Cd2S3SeZn2 [Amm2, no. 38], Se_S^0 (site 1 of 2), 32-atom cell by HISS → theoretical widest gap in the density of states around EF 2.514 eV, theoretical ε(lowest unoccupied) − ε(highest occupied) 2.514 eV
Pb6CdSnS8 [P2/m], neutral S vacancy (next to 2 Cd and 4 Pb), 32-atom cell, from the pure elements by MACE-MPA-0 (machine-learned potential) → formation energy E_f 1.71 eV
FeHg6Se18Zn11 [P31m, no. 157] by r2SCAN meta-GGA → unit-cell edge length a 7.100 Å, c-axis lattice parameter 20.54 Å
Ag2CoCu [P3m1, no. 156], Cd_Cu (next to 3 Ag, 3 Co and 6 Cu), 16.7% Cd by r2SCAN meta-GGA → unit-cell edge length a 2.764 Å, c-axis lattice parameter 26.77 Å, average distance from the dopant site to its 12 nearest neighbors 2.848 Å, relative change in volume per atom 2.524 %
S8TiZr3, v_S^0 (next to 3 Zr) in a sheet, 36-atom cell by HSE06 hybrid DFT (remark: doubtful: a hybrid seldom loses a moment, so this one has probably kept a false state from its start) → theoretical widest gap in the density of states around EF 1.293 eV, total spin moment per cell 0.000 μB, max. atomic spin moment ms 0.584 μB
B5P2AsSb2 [R3m] by DFT (PBEsol) → formation energy from the elements 0.10 eV/atom
KNaRbSb [F-43m, no. 216] by HSE06 hybrid DFT → formation energy from the elements -0.45 eV/atom
Ce2F4Se [R-3m, no. 166] by DFT (PBEsol) → max. atomic spin moment ms 0.909 μB
Al2In5P5Sb2 [R3m, no. 160] by PET-OMAD-S (machine-learned potential) → G_VRH 27.67 GPa, aggregate Young's modulus Y (VRH) 71.98 GPa, second-order elastic constant C11 101.2 GPa, second-order elastic constant C12 42.30 GPa, second-order elastic constant C13 34.75 GPa, second-order elastic constant C33 115.5 GPa
PdTe(11-20) surface [R3m, no. 160], 5.5 Å film by DFT (PBEsol) → WF 4.85 eV
ZrSe3 [P21/m], Mo substituting for Zr, 1 in 12 by HSE06 hybrid DFT → theoretical ε(lowest unoccupied) − ε(highest occupied) 0.000 eV, max. atomic spin moment ms 0.996 μB
CoY2Zn(110) surface [Fm-3m, no. 225], 4.8 Å film by DFT (PBEsol) → electronic DOS in a window of about ±0.2 eV centered on the Fermi energy 1.044 states/eV per atom
AlGa6Sb7 [Cm, no. 8], Sb_Ga^0 (site 4 of 6), 42-atom cell, from the pure elements by SevenNet-0+D3(BJ) (machine-learned potential) → formation energy E_f 0.96 eV
Ag2CrO2 [P-3m1, no. 164] by MS-B86bl → electronic DOS in a window of about ±0.2 eV centered on the Fermi energy 0.353 states/eV per atom, degree of spin polarisation around EF 84.51 %, max. atomic spin moment ms 2.695 μB
IrLaZn(11-20) surface [P-6m2, no. 187], 4.3 Å film by HSEsol (remark: doubtful: it includes the strain energy of another functional's geometry) → surface energy σ 0.90 J m-2
La2LuO6Sc [P-6m2, no. 187] by HISS → theoretical direct gap Eg,dir 5.770 eV